{"formula": "Ca1 Sb2 Zn1", "sg": "#139", "xc": "TPSSh", "volume per atom [Å³ per atom]": 25.3}
{"formula": "Co7 Pt1", "sg": "#187", "xc": "DFT (PBEsol)", "volume per atom [Å³ per atom]": 11.1}